## reaction Ru(chd)(CO)3* → Ru(chd)(CO)2* + CO* on Ru(10-15) precovered with 5.9 NH per nm², 1.69 nm² cell, chd: 1,3-cyclohexadiene
r2SCAN+rVV10//rev-vdW-DF2 results
remark: the same calculation in rev-vdW-DF2 missed its lab check on clean surfaces' barriers; the layer rearranges into a higher form than its reference, and a lower one may exist; the search may have missed a lower arrangement of the layer; the clean surface was searched harder than the layer; it binds differently on the clean surface
ΔEa,app (covered − clean), with gas-phase reference states: 1.66 eV

## reaction Mo((CH3)3CN)2Cl2* + Al* → Mo((CH3)3CN)2Cl* + AlCl* on Mo(110) precovered with 14.3 Al per nm², 1.75 nm² cell
r2SCAN+rVV10//rev-vdW-DF2 results
remark: the same calculation in rev-vdW-DF2 missed its lab check on clean surfaces' barriers; the clean surface was searched harder than the layer; the clean surface's cell may differ in width; the clean surface's value is doubtful
ΔEa,app (covered − clean), with gas-phase reference states: 3.57 eV

## HCOOH* → HCO* + OH* on PF₃/Rh(111) (PF₃ precoverage = 3.0 nm⁻²), 1.01 nm² cell
r2SCAN+rVV10//rev-vdW-DF2 results
remark: the same calculation in rev-vdW-DF2 missed its lab check on clean surfaces' barriers; the barrier may be too high, as the path starts above the reactants' lowest state; the slab's lower magnetic state isn't used; the clean surface's value is doubtful
ΔEa,app (covered − clean), with gas-phase reference states: -0.02 eV

## Al(N(CH₃)₂)3* → Al(N(CH₃)₂)2* + N(CH₃)₂* on the Al-terminated (100) surface of RuAl with 5.0 Cl/nm² preadsorbed, 1.61 nm² cell
optB88-vdW//rev-vdW-DF2 results
remark: the same calculation in rev-vdW-DF2 missed its lab check on clean surfaces' barriers; the layer rearranges into a higher form than its reference, and a lower one may exist; it binds differently on the clean surface
ΔEa,app (covered − clean), with gas-phase reference states: 0.14 eV

## reaction Ni(dmap)2* → Ni(CH3N(CH3)CH2C(CH3)O)(dmap)* + H* on Ni/Si-terminated NiSi(111) precovered with 5.2 Cl per nm², 1.54 nm² cell, dmap: 1-dimethylamino-2-propoxide
RPBE//rev-vdW-DF2 results
remark: the layer rearranges into a higher form than its reference, and a lower one may exist; the search may have missed a lower arrangement of the layer; it binds differently on the clean surface
ΔEa,app (covered − clean), with gas-phase reference states: 2.54 eV

## reaction CoCp(CO)2* → Co(CO)2* + (Cp)* on Si-terminated CoSi2(111) precovered with 3.4 (Cp) per nm², 1.49 nm² cell
RPBE//rev-vdW-DF2 results
remark: the barrier may be far too high, as the path may not begin at the reactant's lowest pose; the layer rearranges into a higher form than its reference, and a lower one may exist; the search may have missed a lower arrangement of the layer; DFT didn't follow the whole path; it binds differently on the clean surface; the clean surface's value is doubtful
ΔEa,app (covered − clean), with gas-phase reference states: 2.40 eV

## splitting of surface-bound SiH₂Cl₂ into adsorbed SiHCl₂ and one hydrogen adatom on the silicon-terminated (10-12) face of TaSi₂ precovered with 6.5 iodine atoms per square nanometer, 1.53 nm² cell
optB88-vdW//rev-vdW-DF2 results
remark: the same calculation in rev-vdW-DF2 missed its lab check on clean surfaces' barriers; the barrier may be too high, as the path starts above the reactants' lowest state; the layer rearranges into a higher form than its reference, and a lower one may exist; the search may have missed a lower arrangement of the layer; it binds differently on the clean surface
ΔEa,app (covered − clean), with gas-phase reference states: 3.09 eV

## reaction Ir(MeCp)(cod)* + O* → Ir(cyclo[CCH2CH2CHCHCH2CH2CH])(MeCp)* + OH* on Ir(111) precovered with 5.0 O per nm², 1.61 nm² cell, cod: 1,5-cyclooctadiene
optB88-vdW//rev-vdW-DF2 results
remark: the same calculation in rev-vdW-DF2 missed its lab check on clean surfaces' barriers; the clean surface's cell may differ in width
ΔEa,app (covered − clean), with gas-phase reference states: 0.11 eV